First-principles data

We ran HISS on CuZrSe2 [P-3m1] and found that its volume is 19.3 Å³ per atom.

We ran r²SCAN on ZrTi2InC [P4/mmm] and found that its formation energy is -0.66 eV per atom.

We ran GGA-PBEsol on IrPt3 [P4/mmm] and found that its mean Fermi velocity is 3.403 10⁵ m/s, its shear modulus (Hill average) is 96.94 GPa, its Young's modulus (Hill average) is 263.4 GPa, its elastic constant C11 is 431.1 GPa, its elastic constant C12 is 238.5 GPa and its elastic constant C13 is 262.8 GPa.

When Si2CGe [Fmm2] (-2.4% strain applied along the [001] axis) is calculated with MACE-MPA-0 (machine-learned potential), the lowest optical phonon at the zone centre (negative if imaginary) is 140.3 cm⁻¹.

When Mg3Zn2S3Se2 [R3m] (-1.5% uniaxial strain along [1-100]) is calculated with AM05+U, the theoretical smallest direct gap is 2.208 eV.

When Zn2ScNO2 [Cmc21] is calculated with r2SCAN+rVV10, the formation energy is -1.84 eV per atom.

We ran r²SCAN on SrZnO2 [P3121] and found that its mean electron effective mass is 0.38 electron masses.

We ran HSE on Ti3W3Au2 [R32] (remark: doubtful: it includes the strain energy of another functional's geometry) and found that its formation energy is -0.02 eV per atom.